weberite Na<sub>2</sub>NiCrF<sub>7</sub>
functional: r2SCAN+rVV10
remark: not the ground state
maximum local spin moment: 2.565 μ_B

monoclinic HgZn<sub>2</sub>CdS<sub>4</sub> (Pm)
functional: PBEsol+D3
m<sub>e</sub>*: 0.10 m_e

orthorhombic Cs<sub>2</sub>SnBrI<sub>3</sub> (Immm), (100) surface, 11.5 Å thin film
functional: PBEsol
conduction band minimum below the vacuum level: 3.28 eV

cubic Ba<sub>2</sub>OsInO<sub>6</sub> (Fm-3m), Na at the Ba position, 1/6 substitution
functional: PBEsol
remark: not the ground state
net spin magnetisation per cell: 8 μ_B
maximum local spin moment: 1.354 μ_B

triclinic CdHg<sub>2</sub>SeO<sub>6</sub> (P-1), N at the O position (site 1 of 6), 1/24 substitution
functional: r2SCAN
ΔE<sub>sub</sub>: 4.52 eV

monoclinic Ta<sub>3</sub>MoN<sub>4</sub> (P2/m), (110) surface, 10.0 Å thin film
functional: HISS
work function: 4.36 eV

monoclinic SrLaCuSe<sub>3</sub> (P2<sub>1</sub>/m), (010) surface, 6.2 Å thin film
functional: HSE06
E<sub>vac</sub> − E<sub>VBM</sub>: 4.92 eV

monoclinic Sr<sub>2</sub>Cu (C2/m), neutral vacancy on the Cu sublattice, 36-site supercell
functional: SOGGA
electronic DOS in a window of about ±0.4 eV centered on the Fermi energy: 0.862 states/eV per atom

tetragonal Pt<sub>2</sub>AuGa<sub>2</sub> (P4/mbm), (100) surface, 14.8 Å thin film
functional: PBEsol
electronic DOS in a window of about ±0.2 eV centered on the Fermi energy: 0.279 states/eV per atom

Zr3O (P6322)
functional: LDA
electronic DOS in a window of about ±0.4 eV centered on the Fermi energy: 0.728 states/eV per atom

tetragonal BaPtIn<sub>3</sub> (P4/nmm), neutral vacancy on the Pt sublattice, 30-site supercell
functional: r2SCAN
electronic DOS in a window of about ±0.4 eV centered on the Fermi energy: 0.465 states/eV per atom

tetragonal Sr<sub>2</sub>Ag<sub>2</sub>NiO<sub>2</sub>Se<sub>2</sub> (I4/mmm), (100) surface, 7.9 Å thin film
functional: HISS
remark: doubtful: it includes the strain energy of another functional's geometry
surface energy σ: 0.94 J/m2

tetragonal Ca<sub>2</sub>RhPt<sub>3</sub>Sn<sub>4</sub> (P-4m2), neutral vacancy on the Pt sublattice (4-fold site), 30-site supercell
functional: r2SCAN
mean radial displacement of the defect's first coordination shell (positive outward): -0.267 Å
largest host-atom relaxation distance: 0.273 Å

Ti10Ga3As3 (P-62m), Hf substituting for Ti (next to 2 As, 3 Ga and 10 Ti), 1 in 20
functional: rMS-RPBEl
remark: doubtful: it includes the strain energy of another functional's geometry
ΔE<sub>sub</sub>: -0.10 eV

orthorhombic Fe<sub>3</sub>Co<sub>2</sub>Pt<sub>4</sub>Ni (Pmm2), (110) surface, 6.4 Å thin film
functional: HSE06
remark: doubtful: it includes the strain energy of another functional's geometry
surface energy σ: 1.73 J/m2

PtAu<sub>3</sub>, (110) thin film, film thickness ~8 Å, {100}-oriented with respect to the parent cubic axes, Ag in place of the outermost Au
functional: PBEsol
work function: 4.73 eV